Q: What does PBEsol give for hexagonal Au$_5$Ag(10$\bar{1}$0) (P$\bar{6}$2m, No. 189) (12.9 Å thick film) (remark: doubtful)?
A: The mean density of states in a window of roughly ±0.2 eV centred on E$_F$ is 0.264 states/eV per atom.

Task: estimate the r2SCAN result for monoclinic Sc$_3$Hf$_2$N$_4$(001) (C2/m, No. 12) (6.7 Å thick film).
Answer: mean density of states in a window of roughly ±0.2 eV centred on E$_F$ 0.602 states/eV per atom